Computed values

formula	space group	system	theory	result
C54 TiSi2	Fddd	V substituting for Ti, 25% V	GGA-PBEsol	density of states within about 0.4 eV of the Fermi level 0.317 states/eV per atom
WVS₄	P6̄m2	neutral vacant sulfur site (Va_S) (next to 3 W), 24-atom supercell, elemental reference states	r2SCAN+D3(BJ)	formation energy 3.52 eV